Calculated properties

DFT (r2SCAN) gives Ni₃Cu (space group Pm-3m, #221) a net magnetization of 0.4 μB/atom.